Compound & Symmetry & Case & observed & Method & Remark & Work function φ [eV] \\
\hline
In2Ga2S3Te3 & - & Se at the S position (site 1 of 3) in a sheet, 1 in every 6 substituted & - & PBEsol & doubtful & 4.90 \\
trigonal Cu2SnP2(10-11) surface & P-3m1 & 8.8 Å thick film & - & PBEsol & - & 4.52 \\
orthorhombic TaNb3O8(0 0 1) surface & Immm & 7.0 Å thick film & - & HSE06 & doubtful: the cell may not be fully relaxed & 4.30 \\
Hf2TiNi & P4/mmm & (110) surface, 6.6 Å film & - & r²SCAN & - & 3.92 \\
hexagonal Mg3Y3Zn2Al(10-10) surface & P-62m & 6.6 Å thick film & - & PBEsol & - & 3.24 \\
CaMg6Zn6 & P6/mmm & (10-11) surface, 8.4 Å film & - & GAM & - & 3.69 \\
tetragonal Fe3RhCo2(1 1 0) surface & P4/mmm & 6.0 Å thick film & - & PBEsol & - & 4.94 \\
TaAs2 & - & (101) film, about 10 Å thick & - & r²SCAN & - & 4.91 \\
RhPt8Al2 & C2/m & (001) surface, 11.8 Å film & - & PBEsol & - & 4.87 \\
HgGaTeI & - & neutral Ga-on-Te antisite in a sheet, 36-atom simulation cell & - & BLYP & doubtful & 4.81 \\
TiAuZn2 & - & slab cut parallel to the (110) plane, with a thickness of about 9 Å & - & vdW-DF2 & - & 4.83 \\
monoclinic Ba2PdGa2(0 1 0) surface & C2/m & 8.6 Å thick film & - & PBEsol & - & 2.73 \\
orthorhombic Ca2NiCuSn4(0 1 0) surface & Amm2 & 6.5 Å thick film & - & r²SCAN+rVV10 & - & 3.87 \\
Bi2Sb2Ga2Te9 & - & Sn substituting for Sb in a sheet, 1 in 4 & - & PBEsol & - & 4.81 \\
tetragonal YTi2Ir2(1 0 0) surface & I4/mmm & 6.3 Å thick film & - & MVS & - & 3.88 \\
WRu3 & I4/mmm & (100) surface, 3.8 Å film & - & r²SCAN & - & 4.53 \\
rhombohedral Ag2GaAl4(11-20) surface & R-3m & 4.5 Å thick film & - & PBEsol & - & 4.32 \\
orthorhombic VMo2(0 1 0) surface & Cmcm & 13.0 Å thick film & - & r²SCAN & - & 4.57 \\
tetragonal TiPd2Zn3(1 1 0) surface & P4mm & 6.7 Å thick film & - & PBEsol & - & 4.59 \\
FeRh2Al8 & - & (001) film, about 11 Å thick (on the ordered crystal's own axes), with In for the outermost Al & - & SCAN+rVV10 & doubtful & 4.53 \\
hexagonal Cr2MoVN4(11-20) surface & P-6m2 & 5.5 Å thick film & - & PBEsol & - & 4.20 \\
Ca2Ag & P-62m & (10-10) surface, 21.2 Å film & - & PBEsol & - & 2.77 \\
tetragonal GdFe2B2(1 0 0) surface & I4/mmm & 5.4 Å thick film & - & HSE06 & - & 3.82 \\
hexagonal Nb4GaC2P(11-20) surface & P-6m2 & 6.4 Å thick film & - & r²SCAN & - & 3.70 \\
Te & P3121 & (0001) surface, 9.9 Å film & Te (P3121): work function = 4.73 eV (thermal work function) & r²SCAN & - & 4.69 \\
Fe3Ni & R-3m & (0001) surface, 6.5 Å film & - & r²SCAN & - & 3.85 \\
tetragonal Y5PdTe4(1 0 0) surface & I4/m & 9.5 Å thick film & - & HSE06 & - & 2.89 \\
hexagonal HfZrAsP(11-20) surface & P-6m2 & 9.2 Å thick film & - & r²SCAN & - & 3.91 \\
tetragonal Nb4BSi(1 0 1) surface & P4/mcc & 5.7 Å thick film & - & r²SCAN & - & 3.58 \\
cubic Co2ZnSi(1 1 0) surface & Fm-3m & 7.9 Å thick film & - & PBEsol & - & 5.06 \\
tetragonal Zr3Pd2In(1 1 0) surface & P4/mmm & 6.6 Å thick film & - & r²SCAN & - & 3.77 \\
Nb2Co2GaSb & I-42d & (110) surface, 8.2 Å film & - & r²SCAN+rVV10 & - & 4.27 \\